Simulation summary

We ran DFT-r2SCAN on TiSiC2 [P-4m2, tetragonal] (remark: without LO-TO splitting) and found that its highest phonon wavenumber at q = 0 (without LO–TO splitting) is 774 cm⁻¹.